Calculated properties

atomic O adsorbed on fluorinated rutile TiO2(110), with 5.2 terminal F and 5.2 bridging F per nm² (adsorbate density 0.87 nm^-2) was studied in HSE06-D3//r2SCAN+rVV10 (remark: not checked against measurements; depends on the slab's thickness; the surface is metastable, as it has a lower form), where its adsorption energy E<sub>ads</sub> (negative = exothermic) equals -1.03 eV and its adsorption energy using one-half the total energy of free O<sub>2</sub> as the zero equals 1.68 eV. Intact adsorbed BuNH2 on Si(100)-(2×1), with one Cl on each dimer atom (coverage 0.85 per nm²) was studied in r2SCAN on r2SCAN+rVV10 geometries, where its vacuum level (VL) shift due to the adsorbate, referenced to the adsorbate-free surface equals -0.99 eV. Within scalar-relativistic r2SCAN, an isolated Al⁰–Cu⁰ atom pair (lowest electronic state found, interaction energy divided by the bare nuclear Coulomb repulsion) (remark: not checked against measurements) is found to have a screening function χ at an internuclear separation of 1.1 Å of 0.00673, a screening function χ at an internuclear separation of 1.2 Å of 0.00461, a screening function χ at an internuclear separation of 1.3 Å of 0.00314, a screening function χ at an internuclear separation of 1.4 Å of 0.00208, a screening function χ at an internuclear separation of 1.5 Å of 0.00126 and a screening function χ at an internuclear separation of 1.6 Å of 0.000619. Within LAK on r2SCAN geometries, an O atom (bonded to 2 Ga and 1 Zn; 2.57 Å from the defect) at interstitial H (charge -1; as a hydroxyl; nearest metals Zn at 2.3 Å, Zn at 2.5 Å, Ga at 2.6 Å, Zn at 2.6 Å and Ga at 2.7 Å) in a-InGaZnO<sub>4</sub> (remark: such values missed their lab check; a learned potential made the glass; metals trap two of the electrons, and in HSE06 such forms are almost never as stable as charge +1) is found to have a ¹⁷O quadrupole coupling C_Q (eQV_zz/h) of 4.67 MHz. an adlayer of TaCp on Al-terminated Al3Ta(110) (1.86 nm² of surface per periodic cell) was studied in rev-vdW-DF2 (remark: not checked against measurements), where its integral formation energy per adsorbate at 0.5 nm⁻², Ta(s)/CH<sub>4</sub>(g)/H<sub>2</sub>(g) references equals 4.99 eV, its integral formation energy per adsorbate at 1.1 nm⁻², Ta(s)/CH<sub>4</sub>(g)/H<sub>2</sub>(g) references equals 4.58 eV, its integral formation energy per adsorbate at 2.7 nm⁻², Ta(s)/CH<sub>4</sub>(g)/H<sub>2</sub>(g) references equals 4.77 eV and its integral formation energy per adsorbate at 4.3 nm⁻², Ta(s)/CH<sub>4</sub>(g)/H<sub>2</sub>(g) references equals 5.20 eV. Within DFT (r2SCAN), SiC (P6<sub>3</sub>mc) (4H, tensile loading ∥ [2-1-13], uniaxial stress state) is found to have a Si-C bond length (most elongated bond of this type) under a tensile strain of 0% of 1.894 Å, a Si-C bond length (most elongated bond of this type) under a tensile strain of 1% of 1.906 Å, a Si-C bond length (most elongated bond of this type) under a tensile strain of 2.5% of 1.926 Å, a Si-C bond length (most elongated bond of this type) under a tensile strain of 5% of 1.962 Å, a Si-C bond length (most elongated bond of this type) under a tensile strain of 7.5% of 2.002 Å and a Si-C bond length (most elongated bond of this type) under a tensile strain of 10% of 2.047 Å. Within ωB97M-V//r2SCAN+rVV10 with a CCSD(T) cluster correction, the reaction O-H* + O-Si(OEt)3* → (O)2Si(OEt)2* + EtOH (later ligand exchange; following O-H* + Si(OEt)4 → O-Si(OEt)3* + EtOH; the grafted Si is bonded to one O of the surface) on amorphous SiO2 with 4.1 OH per nm² (1.45 nm² cell) (remark: not checked against measurements; one patch of a glass that a learned potential made) is found to have a reaction energy to the separated products of 0.96 eV, a reaction energy to the adsorbed products, before desorption of 0.51 eV and a desorption energy of the volatile product of 0.45 eV. Within optB88-vdW//rev-vdW-DF2, the reaction Ru(dmbd)* + O* → Ru* + CH3C(CH2)C(CH2)(CH3)O* on Ru(0001) (dmbd: 2,3-dimethylbutadiene) (remark: the same calculation in rev-vdW-DF2 missed its lab check; the saddle is only one stage's, and another may be higher; DFT didn't follow the whole path) is found to have an activation barrier with respect to the separately adsorbed reactants of 2.70 eV. Within B3LYP-D4/C-PCM, the first transition state in the aqueous cleavage of the Si-O bond of Si(CH3)(OH)2-OSiH3 (a cluster model of a low-k organosilicate) by water (helped by NH3) (3 further explicit waters, etchant at 1 mol/L, associative path; at this point: Si-O forms and H transfer) is found to have a length of the Si–O bond to the leaving group of 1.758 Å, a magnitude of the imaginary vibrational frequency of 807 cm^-1, a length of the partially formed Si-O bond of 1.891 Å and a forming bond–leaving group bond angle of 174 deg. Within r2SCAN+rVV10 on r2SCAN geometries, an extra Ba atom in hydrogenated amorphous silicon nitride (SiN:H) with 20% H (charge 0, mean over cells) (remark: not checked against measurements; the glass is a bond-switching model; a lower path may be missing; may be too low, as a lower state was found) is found to have a diffusion barrier for 10 Å of travel starting at the global-minimum site of 4.18 eV. Within r2SCAN+rVV10, the reaction 1/2 H2(g) → H(surface) on H/TiN(100) with 16.8 H atoms nm⁻² adsorbed on the originally clean surface (simulation cell with a 0.71 nm² cross-section parallel to the surface) (remark: not checked against measurements; a rebuilt layer, which a real surface needn't reach) is found to have an integral reaction energy at this coverage, averaged from zero coverage of 0.01 eV and a mean reaction energy between 11.2 nm⁻² and this coverage of -0.09 eV. Interstitial phosphorus (P<sub>i</sub>) in monoclinic HfO<sub>2</sub> (at the energy minimum of the migration path) was studied in hybrid DFT (HSE06) (remark: not checked against measurements), where its V<sub>rel</sub> (q = -1, E<sub>F</sub> = VBM) equals 8.1 Å^3 and its relaxation volume in charge state -1 with the Fermi level at the conduction band minimum equals 8.0 Å^3. Within DFT (r2SCAN), interstitial sodium (Na<sub>i</sub>) in CaF<sub>2</sub> (Fm-3m) (remark: this charge state isn't settled) is found to have a d<sub>NN</sub>(Na–F) at q = 0 of 2.26 Å. Within scalar-relativistic PBE0, an isolated pair of neutral Sb and W atoms (lowest electronic state found, head-on collision, by centre-of-mass energy) (remark: not checked against measurements; lacks spin-orbit coupling, which matters here) is found to have a minimum internuclear distance at a collision energy of 1 eV of 2.002 Å, a minimum internuclear distance at a collision energy of 3 eV of 1.923 Å, a minimum internuclear distance at a collision energy of 10 eV of 1.761 Å, a minimum internuclear distance at a collision energy of 30 eV of 1.542 Å and a minimum internuclear distance at a collision energy of 100 eV of 1.253 Å. self-trapped holes (a peroxide at charge +2) in amorphous In-Ga-Zn oxide (In:Ga:Zn = 1:3:2) (on atoms within a few Å of an O site at the top of the valence band, originally bonded to Ga at 1.91 Å, Zn at 1.94 Å, In at 2.02 Å) was studied in HSE06 (relaxed in HSE06) (remark: a learned potential made the glass; not checked against measurements, and a related check on crystals missed; one site in one model), where its U_eff equals -0.17 eV. Within r2SCAN + Landauer transport, the asymmetric 48.6° grain boundary (2 -5 0)/(-14 -1 8) (Σ87) in CsCl-type NiAl (remark: this method missed its lab check on pure metals' clean boundaries) is found to have a specific resistance of 0.714 fΩ m², an average electron reflection coefficient, incident from the (2 -5 0) grain of 41.6 %, an average electron reflection coefficient, incident from the (-14 -1 8) grain of 42.4 % and a Landauer conductance per unit area of 0.5880 ×10¹⁵ S/m². Within scalar-relativistic MP2, an isolated Xe⁰–La⁰ atom pair (lowest-energy electronic solution found, vs. two non-interacting atoms) (remark: not checked against measurements; less sure, as one determinant describes the pair poorly) is found to have a potential energy of interaction with the atoms 1.1 Å apart of 245.6 eV and a potential energy of interaction with the atoms 1.4 Å apart of 93.08 eV. SiH<sub>4</sub> on the Ni/Si-terminated (111) surface of NiSi was studied in detailed balance with unit sticking on rev-vdW-DF2 (remark: this method missed its lab check on binding energies), where its log10 of the desorption rate constant in s⁻¹ at 200 °C equals 11.3, its log10 of the desorption rate constant in s⁻¹ at 300 °C equals 11.6 and its log10 of the desorption rate constant in s⁻¹ at 400 °C equals 11.8. an isolated Ar⁰–Ta⁰ atom pair (lowest state found, classical two-body scattering using the repulsive portion of V(R), COM collision energy) was studied in scalar-relativistic LDA (remark: not checked against measurements), where its momentum-transport cross section for collisions at 100 eV equals 4.24 Å², its momentum-transport cross section for collisions at 300 eV equals 2.59 Å², its momentum-transport cross section for collisions at 1000 eV equals 1.38 Å² and its momentum-transport cross section for collisions at 3000 eV equals 0.716 Å². an isolated N⁰–W⁰ atom pair (lowest electronic state found, interaction energy divided by the bare nuclear Coulomb repulsion) was studied in scalar-relativistic r2SCAN (remark: not checked against measurements), where its screening function χ at an internuclear separation of 0.5 Å equals 0.0517, its screening function χ at an internuclear separation of 0.6 Å equals 0.0341 and its screening function χ at an internuclear separation of 0.7 Å equals 0.0224. An O atom (bonded to 3 In and 1 Zn at 2.14 to 2.41 Å) in amorphous In-Zn-O with In:Zn = 1:1 (melt-quench model no. 3, without defects) was studied in r2SCAN with semicore states (remark: such values missed their lab check; a learned potential made the glass), where its ¹⁷O quadrupole coupling C_Q (eQV_zz/h) equals 3.85 MHz. Within transition-state theory on optB88-vdW//r2SCAN+rVV10, isopropoxodimethylaluminium adsorbed on a full inhibitor layer of bis(dimethylamino)dimethylsilane (bound by SiMe2(NMe2)2 → SiC4H12N* + C2H6N*; 1.3 per nm²), less one molecule per cell, on bare W(110) (1.48 nm² cell, gas at 10 Pa) (remark: not checked against measurements; with estimated vibrations) is found to have a log10 θ<sub>eq</sub> of the intact molecule at 250 °C, neglecting reactions of 0.0. a free-standing (101) slab of tetragonal (P42/nmc) HfO<sub>2</sub> with 6 cation layers (bare slab with 2 In replacing surface-layer Hf and 1 oxygen vacancy per 45 Å² in-plane cell, indices in the 3.6 × 3.6 × 5.2 Å basis) was studied in r2SCAN+rVV10 (remark: not checked against measurements; includes the doped film's leaving its phase), where its solution energy (taking up bixbyite In2O3 and giving off monoclinic HfO2) equals -0.554 eV per In and its doping-induced change in the vacuum level difference (dopant-side surface minus opposite surface) equals 2.04 eV. Within DFT (r2SCAN), an In atom (neighbours O at 2.02, 2.08, 2.12, 2.20 and 2.24 Å; nearest metal In at 3.22 Å; 2.21 Å from the defect) at an O vacancy (charge +2; the missing O was bonded to 3 In; nearest metals In at 2.2 Å, In at 2.4 Å, In at 2.6 Å, In at 3.2 Å and In at 3.6 Å) in a-In<sub>2</sub>O<sub>3</sub> (remark: such values missed their lab check, which had only other elements; a learned potential made the glass) is found to have a C_Q (e²qQ/h) of ¹¹⁵In of -262 MHz and a η<sub>Q</sub> of 0.60.